First-principles data

At the transition-state theory on ωB97M(2)//PBE0-D3(BJ) level, the gas-phase reaction AlCl2(OEt) → AlHCl2 + MeCHO (remark: not checked against measurements; the saddle lies below the separated products) shows a log10(k∞/s⁻¹) at 200 °C of -3.6, a log10(k∞/s⁻¹) at 300 °C of -0.6 and a log10(k∞/s⁻¹) at 400 °C of 1.4.
According to transition-state theory on r2SCAN-D4//PBE0-D3(BJ), the gas-phase reaction TeH(NEtMe) → Te + HNEtMe (remark: not checked against measurements; the products need a change of spin) has a log10(k∞/s⁻¹) at 200 °C of -0.6, a log10(k∞/s⁻¹) at 300 °C of 1.7 and a log10(k∞/s⁻¹) at 400 °C of 3.4.
According to transition-state theory on r2SCAN-D4//PBE0-D3(BJ), the gas-phase reaction GaMe2(NiPr2) → GaMe2(NHiPr) + propene (remark: not checked against measurements) has a log10(k∞/s⁻¹) at 200 °C of -15.7, a log10(k∞/s⁻¹) at 300 °C of -10.6 and a log10(k∞/s⁻¹) at 400 °C of -7.0.
According to transition-state theory on r2SCAN-D4//PBE0-D3(BJ), the gas-phase reaction AlCl2(OiPr) → AlCl2(OH) + propene (remark: not checked against measurements) has a log10(k∞/s⁻¹) at 200 °C of -11.2, a log10(k∞/s⁻¹) at 300 °C of -6.8 and a log10(k∞/s⁻¹) at 400 °C of -3.7.
At the transition-state theory on CCSD(T)//PBE0-D3(BJ) level, the gas-phase reaction ZnH(SH) → Zn + H2S (remark: not checked against measurements) shows a log10(k∞/s⁻¹) at 200 °C of -16.0, a log10(k∞/s⁻¹) at 300 °C of -10.8 and a log10(k∞/s⁻¹) at 400 °C of -7.1.
According to transition-state theory on ωB97M-V, the gas-phase reaction WO2(OtBu)2 → WO2(OH)(OtBu) + Me2C=CH2 (remark: not checked against measurements) has a log10(k∞/s⁻¹) at 200 °C of -5.5, a log10(k∞/s⁻¹) at 300 °C of -2.1 and a log10(k∞/s⁻¹) at 400 °C of 0.3.
At the transition-state theory on ωB97M-V//PBE0-D3(BJ) level, the gas-phase reaction SbH2(iBu) → SbH3 + Me2C=CH2 (remark: not checked against measurements) shows a log10(k∞/s⁻¹) at 200 °C of -14.6, a log10(k∞/s⁻¹) at 300 °C of -9.7 and a log10(k∞/s⁻¹) at 400 °C of -6.2.
According to transition-state theory on PBE0-D3(BJ), the gas-phase reaction AlH2(nPr) → AlH + C3H8 (remark: not checked against measurements) has a log10(k∞/s⁻¹) at 200 °C of -13.0, a log10(k∞/s⁻¹) at 300 °C of -8.6 and a log10(k∞/s⁻¹) at 400 °C of -5.4.
At the transition-state theory on PBE0-D3(BJ) level, the gas-phase reaction In(NEtMe)3 → In(NHMe)(NEtMe)2 + C2H4 (remark: not checked against measurements) shows a log10(k∞/s⁻¹) at 200 °C of -14.3, a log10(k∞/s⁻¹) at 300 °C of -9.5 and a log10(k∞/s⁻¹) at 400 °C of -6.1.
At the transition-state theory on CCSD(T)//PBE0-D3(BJ) level, the gas-phase reaction Nb(OMe)5 → NbH(OMe)4 + HCHO (remark: not checked against measurements; the saddle lies below the separated products) shows a log10(k∞/s⁻¹) at 200 °C of -8.0, a log10(k∞/s⁻¹) at 300 °C of -4.2 and a log10(k∞/s⁻¹) at 400 °C of -1.6.
According to transition-state theory on ωB97M-V//PBE0-D3(BJ), the gas-phase reaction GeMe3(NEt2) → GeMe3(NHEt) + C2H4 (remark: not checked against measurements) has a log10(k∞/s⁻¹) at 200 °C of -15.6, a log10(k∞/s⁻¹) at 300 °C of -10.6 and a log10(k∞/s⁻¹) at 400 °C of -7.0.
At the transition-state theory on PBE0-D3(BJ) level, the gas-phase reaction GaH2(NEtMe) → GaH2(NHMe) + C2H4 (remark: not checked against measurements) shows a log10(k∞/s⁻¹) at 200 °C of -19.2, a log10(k∞/s⁻¹) at 300 °C of -13.5 and a log10(k∞/s⁻¹) at 400 °C of -9.4.
According to transition-state theory on CCSD(T)//PBE0-D3(BJ), the gas-phase reaction InH2Ph → InH + C6H6 (remark: not checked against measurements) has a log10(k∞/s⁻¹) at 200 °C of -11.3, a log10(k∞/s⁻¹) at 300 °C of -7.0 and a log10(k∞/s⁻¹) at 400 °C of -3.9.
According to transition-state theory on ωB97M-V//PBE0-D3(BJ), the gas-phase reaction GaH2(nPr) → GaH3 + propene (remark: not checked against measurements) has a log10(k∞/s⁻¹) at 200 °C of -1.5, a log10(k∞/s⁻¹) at 300 °C of 1.0 and a log10(k∞/s⁻¹) at 400 °C of 2.7.
At the transition-state theory on ωB97M(2)//PBE0-D3(BJ) level, the gas-phase reaction MoHF4 → MoF3 + HF (remark: not checked against measurements; the products need a change of spin) shows a log10(k∞/s⁻¹) at 200 °C of -3.4, a log10(k∞/s⁻¹) at 300 °C of -0.4 and a log10(k∞/s⁻¹) at 400 °C of 1.8.
According to transition-state theory on CCSD(T)//PBE0-D3(BJ), the gas-phase reaction Si(iPr)4 → SiH(iPr)3 + propene (remark: not checked against measurements) has a log10(k∞/s⁻¹) at 200 °C of -27.1, a log10(k∞/s⁻¹) at 300 °C of -20.0 and a log10(k∞/s⁻¹) at 400 °C of -14.9.
At the transition-state theory on ωB97M(2)//PBE0-D3(BJ) level, the gas-phase reaction InH2(iBu) → InH + isobutane (remark: not checked against measurements) shows a log10(k∞/s⁻¹) at 200 °C of -11.2, a log10(k∞/s⁻¹) at 300 °C of -6.9 and a log10(k∞/s⁻¹) at 400 °C of -3.9.
According to transition-state theory on ωB97M(2)//PBE0-D3(BJ), the gas-phase reaction SbH2(NEt2) → SbH3 + EtN=CHMe (remark: not checked against measurements) has a log10(k∞/s⁻¹) at 200 °C of -16.4, a log10(k∞/s⁻¹) at 300 °C of -11.2 and a log10(k∞/s⁻¹) at 400 °C of -7.5.
According to transition-state theory on ωB97M-V//PBE0-D3(BJ), the gas-phase reaction Zr(OMe)4 → ZrH(OMe)3 + HCHO (remark: not checked against measurements; the saddle lies below the separated products) has a log10(k∞/s⁻¹) at 200 °C of -11.3, a log10(k∞/s⁻¹) at 300 °C of -6.8 and a log10(k∞/s⁻¹) at 400 °C of -3.6.
At the transition-state theory on ωB97M(2)//PBE0-D3(BJ) level, the gas-phase reaction B(OiPr)3 → BH(OiPr)2 + Me2CO (remark: not checked against measurements) shows a log10(k∞/s⁻¹) at 200 °C of -16.9, a log10(k∞/s⁻¹) at 300 °C of -11.5 and a log10(k∞/s⁻¹) at 400 °C of -7.6.
According to transition-state theory on ωB97M(2)//PBE0-D3(BJ), the gas-phase reaction SeH(NH2) → Se + NH3 (remark: not checked against measurements; the products need a change of spin) has a log10(k∞/s⁻¹) at 200 °C of -4.5, a log10(k∞/s⁻¹) at 300 °C of -1.4 and a log10(k∞/s⁻¹) at 400 °C of 0.8.
At the transition-state theory on ωB97M(2)//PBE0-D3(BJ) level, the gas-phase reaction Zr(OMe)3(OEt) → Zr(OH)(OMe)3 + C2H4 (remark: not checked against measurements) shows a log10(k∞/s⁻¹) at 200 °C of -16.9, a log10(k∞/s⁻¹) at 300 °C of -11.4 and a log10(k∞/s⁻¹) at 400 °C of -7.6.
At the transition-state theory on r2SCAN-D4//PBE0-D3(BJ) level, the gas-phase reaction WO(OiPr)4 → WO(OH)(OiPr)3 + propene (remark: not checked against measurements) shows a log10(k∞/s⁻¹) at 200 °C of -9.6, a log10(k∞/s⁻¹) at 300 °C of -5.6 and a log10(k∞/s⁻¹) at 400 °C of -2.7.
At the transition-state theory on ωB97M-V//PBE0-D3(BJ) level, the gas-phase reaction W(NMe2)5 → WH(NMe2)4 + MeN=CH2 (remark: not checked against measurements; the saddle lies below the separated products) shows a log10(k∞/s⁻¹) at 200 °C of -0.5, a log10(k∞/s⁻¹) at 300 °C of 2.0 and a log10(k∞/s⁻¹) at 400 °C of 3.8.
According to transition-state theory on PBE0-D3(BJ), the gas-phase reaction Be(NEt2)2 → BeH(NEt2) + EtN=CHMe (remark: not checked against measurements; the saddle lies below the separated products) has a log10(k∞/s⁻¹) at 200 °C of -5.2, a log10(k∞/s⁻¹) at 300 °C of -2.0 and a log10(k∞/s⁻¹) at 400 °C of 0.2.
According to transition-state theory on ωB97M-V//PBE0-D3(BJ), the gas-phase reaction MoEt5 → MoHEt4 + C2H4 (remark: not checked against measurements) has a log10(k∞/s⁻¹) at 200 °C of 2.6, a log10(k∞/s⁻¹) at 300 °C of 4.5 and a log10(k∞/s⁻¹) at 400 °C of 5.8.
According to transition-state theory on ωB97M-V//PBE0-D3(BJ), the gas-phase reaction Be(OtBu)2 → Be(OH)(OtBu) + Me2C=CH2 (remark: not checked against measurements) has a log10(k∞/s⁻¹) at 200 °C of -14.6, a log10(k∞/s⁻¹) at 300 °C of -9.6 and a log10(k∞/s⁻¹) at 400 °C of -6.1.
At the transition-state theory on ωB97M(2)//PBE0-D3(BJ) level, the gas-phase reaction Te(NMe2)2 → TeH(NMe2) + MeN=CH2 (remark: not checked against measurements) shows a log10(k∞/s⁻¹) at 200 °C of -8.5, a log10(k∞/s⁻¹) at 300 °C of -4.6 and a log10(k∞/s⁻¹) at 400 °C of -1.8.
According to transition-state theory on CCSD(T)//PBE0-D3(BJ), the gas-phase reaction GaCl2(O2CH) → GaHCl2 + CO2 (remark: not checked against measurements) has a log10(k∞/s⁻¹) at 200 °C of -5.2, a log10(k∞/s⁻¹) at 300 °C of -1.9 and a log10(k∞/s⁻¹) at 400 °C of 0.4.
At the transition-state theory on ωB97M(2)//PBE0-D3(BJ) level, the gas-phase reaction Sn(NEtMe)2 → SnH(NEtMe) + MeN=CHMe (remark: not checked against measurements) shows a log10(k∞/s⁻¹) at 200 °C of -1.8, a log10(k∞/s⁻¹) at 300 °C of 0.9 and a log10(k∞/s⁻¹) at 400 °C of 2.8.
According to transition-state theory on ωB97M-V//PBE0-D3(BJ), the gas-phase reaction Ge(iBu)Cl3 → GeHCl3 + Me2C=CH2 (remark: not checked against measurements) has a log10(k∞/s⁻¹) at 200 °C of -20.8, a log10(k∞/s⁻¹) at 300 °C of -14.9 and a log10(k∞/s⁻¹) at 400 °C of -10.7.
According to transition-state theory on CCSD(T)//ωB97M-V, the gas-phase reaction Zr(MeCp)Et3 → Zr(MeCp)HEt2 + C2H4 (remark: not checked against measurements; the saddle lies below the separated products) has a log10(k∞/s⁻¹) at 200 °C of 1.3, a log10(k∞/s⁻¹) at 300 °C of 3.3 and a log10(k∞/s⁻¹) at 400 °C of 4.7.